Simulation summary

Pt(CH<sub>3</sub>)<sub>2</sub>(CO)<sub>2</sub>–purge–SiHCl<sub>3</sub>–purge–H<sub>2</sub>–purge sequence for thermal ALD of PtSi on the Si-terminated PtSi(011) substrate (lattice constants b < a < c), doses: 10 Pa for 2 s then 100 Pa for 10 s then 100 Pa for 10 s, with 5 s purges; a mean-field microkinetic model on optB88-vdW//rev-vdW-DF2 (worse than guessing on published processes) (remark: this model missed its lab check; growth from the precursor alone may be false; the model has no sink for the precursor's carbon, so any that stays limits growth; saturation is unsure, as dense layers rebuild the surface; unlimited, CVD-like growth from an endless supply of gas, off the film's composition, with solid C favoured); net Pt growth per cycle at 300 °C: 1.4 atoms/nm²; net Si growth per cycle at 300 °C: 0.00 atoms/nm²; net Pt growth per cycle at 400 °C: 11 atoms/nm²; net Si growth per cycle at 400 °C: 0.048 atoms/nm²